DFT results

* Ru (space group P63/mmc), Al-Ti pair (Al on Ru's site and Ti on Ru's site), 96-site supercell, 2.79 Å apart, on lattice sites 2.71 Å apart, sharing 4 host neighbours: RPBE on rescaled r²SCAN geometries (remark: the same calculation in r2SCAN missed its lab check on indium's pairs in Cu and Ag) binding energy (positive if they attract) -0.132 eV
* 1H-MoS2 monolayer (free-standing) with one upper-face S replaced by O, plus one Br atom: rev-vdW-DF2 on r²SCAN+rVV10 geometries (remark: barely checked against measurements) binding energy (at its deepest site, against the free atom, positive if bound) 0.83 eV, energy relative to ½ Br2 (at its deepest site) 0.41 eV, energy relative to an adatom on the pristine sheet (at its deepest site) 0.00 eV
* Cu (space group Fm-3m), Ni-F pair (Ni on Cu's site and F on Cu's site), 108-site supercell, 2.09 Å apart, on lattice sites 2.53 Å apart, sharing 4 host neighbours: PBEsol on rescaled r²SCAN geometries (remark: the same calculation in r2SCAN missed its lab check on indium's pairs in Cu and Ag) binding energy (positive if they attract) -0.131 eV
* Co (space group Fm-3m), Mn-O pair (Mn on Co's site and interstitial O), 108-site supercell, 3.09 Å apart, sharing 3 host neighbours, O beside 6 Co, parallel moments: PBEsol on rescaled r²SCAN geometries (remark: not checked against measurements) binding energy (positive if they attract) -0.018 eV